Simulation summary

Task: estimate the r²SCAN result for tetragonal FeNiPd₂ [I4/mmm, no. 139].
Answer: largest atomic magnetic moment 3.41 Bohr magnetons, μ_0M 1.03 T, unsigned degree of spin polarisation at E_F 73 % and magnetic energy difference ΔE = E_other − E_FM (lowest-energy other order) 34 meV per magnetic atom

Q: What does r²SCAN give for NaNb(BO3)2 [R-3c]?
A: The mean atomic volume is 11.2 Å³/atom.

Q: What does a study of an altermagnet's splitting in HSE06 (with r2SCAN's k-mesh correction) give for KPdRuF7 [C2/c] (remark: from a coarse k-mesh)?
A: The mean altermagnetic spin-splitting energy calculated with the HSE06 hybrid functional is 0.036 eV.

Q: What does r²SCAN give for triclinic SrPb₂(PF₆)F₅ [P1, no. 1]?
A: The density is 5.29 g/cm^3, the energy relative to competing phases is 40 meV atom⁻¹ and the crystal binding energy relative to isolated atoms is 4.35 eV/atom.

Task: estimate the HSE06 result for Ca2TiTcO6 [P21/c].
Answer: largest atomic magnetic moment 1.67 Bohr magnetons, μ_0M 0.00 T and magnetic energy difference ΔE = E_other − E_FM (lowest-energy other order) -40 meV per magnetic atom

Task: estimate the r2SCAN+D4 result for SbSCl7 [Fmm2].
Answer: mean atomic volume 30.4 Å³/atom

Task: estimate the r²SCAN result for tetragonal HfAu₂ [I4/mmm, no. 139] (spin-unpolarized).
Answer: density 17.27 g/cm^3, crystal binding energy relative to isolated atoms 5.00 eV/atom and Fermi-level density of states 0.53 per eV per atom

Q: What does r²SCAN give for Rb3AuBrF3 [P3m1]?
A: The mean atomic volume is 26.7 Å³/atom.

Q: What does HSE06 give for Li3TaS4 [P2/c]?
A: The E_f is -1.32 eV/atom.

Task: estimate the DD-r2SCANH with spin-orbit coupling result for Ba2PdH6 [Cmce].
Answer: theoretical VBM–CBM gap 2.83 eV

Task: estimate the r²SCAN result for rhombohedral KHg₄As₃ [R-3m, no. 166].
Answer: mean atomic volume 27.6 Å³/atom

Q: What does r²SCAN give for CaFe2Si2 [I4/mmm]?
A: The mean atomic volume is 15.8 Å³/atom.

Q: What does r²SCAN give for tetragonal ThIrPtSi₂ [P4/nmm, no. 129]?
A: The density is 12.67 g/cm^3, the crystal binding energy relative to isolated atoms is 6.77 eV/atom and the Fermi-level density of states is 0.634 per eV per atom.

Task: estimate the r²SCAN result for monoclinic LiAlW₂O₈ [P2, no. 3].
Answer: mean atomic volume 10.2 Å³/atom

Q: What does r2SCAN+rVV10 give for rhombohedral Sn₃(P₂S₆)S [R3, no. 146]?
A: The mean atomic volume is 25.5 Å³/atom.

Task: estimate the r2SCAN+U result for monoclinic FeSbO₄ [P2/c, no. 13].
Answer: current spin polarization along the optimal direction 0.0 %, maximum altermagnetic spin splitting 0.00 eV and avg. altermagnetic splitting ΔE_avg 0.000 eV

Task: estimate the PBE result for trigonal Cs₄Fe₄O₇F₂ [P-3, no. 147].
Answer: largest atomic magnetic moment 3.23 Bohr magnetons, μ_0M 0.00 T and magnetic energy difference ΔE = E_other − E_FM (lowest-energy other order) -645 meV per magnetic atom

Task: estimate the r2SCAN+U result for orthorhombic Cr₂ClF₅ [Pmn2₁, no. 31].
Answer: maximum altermagnetic spin splitting 0.10 eV, avg. altermagnetic splitting ΔE_avg 0.021 eV and energy by which the lowest altermagnetic ordering is favored over its best non-AM competitor 9.0 meV per magnetic atom

Q: What does r²SCAN give for NiBe2 [P6422]?
A: The magnetic moment is 0.00 μ_B/atom.

Task: estimate the r²SCAN result for K2TeI4 [P4/mmm].
Answer: mean atomic volume 45.8 Å³/atom

Task: estimate the r2SCAN+rVV10 result for orthorhombic K₂PdAs₂ [Cmcm, no. 63].
Answer: E_f -0.61 eV/atom

Task: estimate the PBE result for tetragonal BaAl₂Ge₂ [I4/mmm, no. 139].
Answer: magnetic moment 0.00 μ_B/atom

Q: What does PBE give for Zr2Ni7 [C2/m]?
A: The density is 8.42 g/cm^3, the energy relative to competing phases is -12 meV atom⁻¹, the crystal binding energy relative to isolated atoms is 5.52 eV/atom and the Fermi-level density of states is 0.86 per eV per atom.

Q: What does r²SCAN give for Ti2MnFeCo4 [R-3m]?
A: The density is 7.37 g/cm^3, the energy relative to competing phases is 3 meV atom⁻¹, the crystal binding energy relative to isolated atoms is 4.87 eV/atom and the Fermi-level density of states is 0.36 per eV per atom.

Q: What does r²SCAN give for tetragonal AuInGa [P4/nmm, no. 129]?
A: The E_f is -0.25 eV/atom.

Task: estimate the r²SCAN result for tetragonal Sr₃SiO₃ [I-42m, no. 121].
Answer: E_f -2.56 eV/atom

Q: What does r²SCAN give for tetragonal Ba₂Nb₃O₉ [P4/mmm, no. 123]?
A: The E_f is -3.09 eV/atom.

Q: What does r²SCAN give for cubic SrIr₂S₄ [Fd-3m, no. 227]?
A: The magnetic moment is 0.00 μ_B/atom.

Q: What does PBE give for monoclinic BaS₂O₇ [P2₁/m, no. 11]?
A: The E_f is -1.79 eV/atom.

Q: What does r²SCAN give for rhombohedral NiMoF₆ [R-3, no. 148]?
A: The largest atomic magnetic moment is 1.70 Bohr magnetons and the μ_0M is 0.00 T.

Task: estimate the r²SCAN result for tetragonal SrZnSbH [P4/nmm, no. 129].
Answer: magnetic moment 0.00 μ_B/atom

Task: estimate the r²SCAN result for hexagonal Sr₅CdPb₃ [P6₃/mcm, no. 193].
Answer: mean atomic volume 36.0 Å³/atom